Simulation summary

Experimentally, Cu4Al3 (ζ) has a density of 5.6 g/cm³. r2SCAN gives Cu4Al3 (space group Pm) a crystallographic density Dx of 5.98 g/cm³, an energy relative to the most stable decomposition products of 18 meV per atom, a cohesive energy of the solid of 3.98 eV atom⁻¹ and a DOS at the Fermi level of 0.20 per eV per atom.
r2SCAN predicts that Co4MnS8 (space group C2/m) has a K0 of 71 GPa.
r2SCAN gives Ba5Sb3 (space group P63/mcm) an E_f of -1.26 eV atom⁻¹.
r2SCAN predicts that MgIn2O4 (space group Imma) has a clamped-ion dielectric permittivity ε(∞) of 3.99, a lowest optical phonon frequency at Γ of 111 cm⁻¹ and a highest Γ-point phonon frequency including LO–TO splitting of 666 cm⁻¹.
the study of adsorption in BEEF-vdW (on RPBE's structures) gives the (100) surface of Ni5RhIn3Sn3 (space group Pmm2) a standard deviation of the hydrogen adsorption energy over the BEEF-vdW ensemble of 0.10 eV, a standard deviation of the sulfur adsorption energy over the BEEF-vdW ensemble of 0.22 eV and a BEEF-vdW error estimate for the adsorption energy of hydrogen relative to that of sulfur of 0.14 eV.
r2SCAN gives Y15Bi16NiO48 (space group P1) a largest local moment of 0.92 Bohr magnetons and a volume magnetization μ0M of 0.01 T.
r2SCAN predicts that cubic antiperovskite manganese copper nitride has a magnetisation with non-collinear order allowed of 1.22 T and an energy gain of the most stable spin configuration, collinear or otherwise, over ferromagnetic alignment of 45 meV per magnetic atom.
r2SCAN+U predicts that NiC2O4 (nickelous oxalate) (space group P21/c) has an atomic volume of 9.8 Å³ per atom.
r2SCAN gives Cr23C6-type Co23B6(111) surface a vacuum work function of 4.53 eV.
G0W0 from r2SCAN gives CaAl2Sb2O7 (space group R32) a calculated G₀W₀ quasiparticle band gap of 5.44 eV.
HSE06 gives Na3OI (space group P63/mmc) a calculated smallest direct band-gap energy Eg,dir of 3.17 eV.
r2SCAN gives Ta3C2 (space group P-3m1) a crystallographic density Dx of 14.76 g/cm³, an energy relative to the most stable decomposition products of 24 meV per atom, a cohesive energy of the solid of 8.46 eV atom⁻¹ and a DOS at the Fermi level of 0.27 per eV per atom.
r2SCAN predicts that interstitial B in Zr4N5 (space group C2/m) has a binding energy Eb of one inserted B atom of -1.95 eV, a V(host + one B atom) − V(host) of 1.9 Å3 and a change in total magnetization of the cell upon insertion of one B atom of 0.00 Bohr magnetons.
r2SCAN+U+rVV10 gives Cu2VO3(AsO4) (space group Cc) a largest local moment of 0.73 Bohr magnetons, a volume magnetization μ0M of 0.00 T and a min(E_non-FM) − EFM of -5 meV per magnetic atom.
r2SCAN predicts that Mn6AlGe (space group Cmmm) has an atomic volume of 13.1 Å³ per atom.
the study of doping limits (r2SCAN+rVV10, against HSE06's band edges) gives YAlSe3 (space group P21/c) a VBM-referenced Fermi energy at the hole-doping limit of 0.36 eV and an n-type doping limit below the CBM of 0.185 eV.